{"compound": "trigonal Ca2LaMn2FeO9", "space_group": "P-3c1", "method": "r²SCAN+U", "average volume per atom [A^3/atom]": 11.0}
{"compound": "BaCo2GeO6", "space_group": "P-1", "method": "r²SCAN+U", "average volume per atom [A^3/atom]": 13.0}
{"compound": "InNbRuS5", "space_group": "P1", "method": "r²SCAN+rVV10", "average volume per atom [A^3/atom]": 21.0}
{"compound": "tetragonal ordered Cd0.2Zn0.8Te", "space_group": "I-4", "method": "DFT-r2SCAN", "average volume per atom [A^3/atom]": 29.8}
{"compound": "rhombohedral ZnNi3S4", "space_group": "R-3m", "method": "r²SCAN+rVV10", "average volume per atom [A^3/atom]": 14.4}
{"compound": "rhombohedral NbVC2", "space_group": "R-3m", "method": "DFT-r2SCAN", "average volume per atom [A^3/atom]": 10.1}
{"compound": "ScZr4Ti3Fe16", "space_group": "P-43m", "method": "DFT-r2SCAN", "average volume per atom [A^3/atom]": 14.3}
{"compound": "rhombohedral NiGaTe", "space_group": "R-3m", "method": "r²SCAN+rVV10", "average volume per atom [A^3/atom]": 19.2}
{"compound": "SrB2O3F2", "space_group": "P31m", "system": "no spin", "method": "r²SCAN+rVV10", "average volume per atom [A^3/atom]": 9.7}
{"compound": "orthorhombic Zn3HfO5", "space_group": "Pca2_1", "method": "DFT-r2SCAN", "average volume per atom [A^3/atom]": 11.5}
{"compound": "monoclinic BiAuSe2", "space_group": "C2/m", "method": "r²SCAN+rVV10", "average volume per atom [A^3/atom]": 24.0}
{"compound": "tetragonal Sc3O4", "space_group": "I4/mmm", "method": "DFT-r2SCAN", "average volume per atom [A^3/atom]": 11.7}
{"compound": "V3WFe8Ga4", "space_group": "Pm-3m", "method": "DFT-r2SCAN", "average volume per atom [A^3/atom]": 12.3}
{"compound": "rhombohedral MgGaZrN3", "space_group": "R3m", "method": "DFT-r2SCAN", "average volume per atom [A^3/atom]": 11.6}
{"compound": "orthorhombic DyMo2Fe10", "space_group": "Immm", "method": "DFT-r2SCAN", "average volume per atom [A^3/atom]": 13.6}
{"compound": "Bi2B6O9", "space_group": "P321", "method": "r²SCAN+rVV10", "average volume per atom [A^3/atom]": 13.7}
{"compound": "tetragonal CaCl2F8", "space_group": "P4/mcc", "method": "r²SCAN+rVV10", "average volume per atom [A^3/atom]": 15.1}
{"compound": "orthorhombic LiGaAl3As3Se2", "space_group": "Imm2", "method": "DFT-r2SCAN", "average volume per atom [A^3/atom]": 22.9}
{"compound": "monoclinic Li2FeO3", "space_group": "C2/m", "method": "r²SCAN+U", "average volume per atom [A^3/atom]": 8.6}
{"compound": "InAlSn3N4", "space_group": "Pm", "method": "r²SCAN+rVV10", "average volume per atom [A^3/atom]": 18.6}
{"compound": "Ca21Ta10Te41", "space_group": "C2/m", "system": "no spin", "method": "DFT-r2SCAN", "average volume per atom [A^3/atom]": 31.3}
{"compound": "HfMoRu", "space_group": "P21/m", "method": "DFT-r2SCAN", "average volume per atom [A^3/atom]": 16.4}
{"compound": "tetragonal ZrMo2O6", "space_group": "P4_2/mnm", "method": "DFT-r2SCAN", "average volume per atom [A^3/atom]": 11.9}
{"compound": "monoclinic Sc2WO5", "space_group": "P2_1/c", "method": "DFT-r2SCAN", "average volume per atom [A^3/atom]": 11.4}
{"compound": "rhombohedral HfSe", "space_group": "R-3m", "system": "spin-paired calculation", "method": "r²SCAN+rVV10", "average volume per atom [A^3/atom]": 24.5}
{"compound": "monoclinic UReO6", "space_group": "P2_1/c", "method": "r²SCAN+rVV10", "average volume per atom [A^3/atom]": 15.5}
{"compound": "orthorhombic LaMoGa", "space_group": "Pnma", "method": "DFT-r2SCAN", "average volume per atom [A^3/atom]": 22.1}
{"compound": "triclinic YB3O6 (yttrium metaborate)", "space_group": "P-1", "method": "r²SCAN+rVV10", "average volume per atom [A^3/atom]": 9.5}
{"compound": "ZrNb2O5", "space_group": "P-1", "method": "r²SCAN+rVV10", "average volume per atom [A^3/atom]": 12.6}
{"compound": "tetragonal CrV2O6", "space_group": "P4_2/mnm", "method": "r²SCAN+U", "average volume per atom [A^3/atom]": 9.8}
{"compound": "trigonal Cu2VO5", "space_group": "P-3m1", "method": "DFT-r2SCAN", "average volume per atom [A^3/atom]": 10.6}
{"compound": "tetragonal Ti9V2Co2NiC11", "space_group": "P4/mmm", "method": "DFT-r2SCAN", "average volume per atom [A^3/atom]": 10.2}